AlGa5In4Cu10S20 (space group I-4) was studied in r²SCAN, where its V/N equals 19.6 Å³/atom.
Sb2Si3S6 (space group P-1) was studied in r2SCAN+rVV10, where its V/N equals 25.5 Å³/atom.
WSnO5 (space group P-1) was studied in r2SCAN+rVV10, where its V/N equals 12.1 Å³/atom.
TaZr2Co2N5 (space group P-1) was studied in r²SCAN, where its V/N equals 11.8 Å³/atom.
Ga3Br5 (space group Pmmn) was studied in r2SCAN+rVV10, where its V/N equals 30.9 Å³/atom.
GaFeGe2 (space group C2/m) was studied in r²SCAN, where its V/N equals 16.6 Å³/atom.
Cu3Ru2 (space group P2/m) was studied in r²SCAN, where its V/N equals 12.4 Å³/atom.
YScO4 (space group P-1) was studied in r²SCAN, where its V/N equals 11.7 Å³/atom.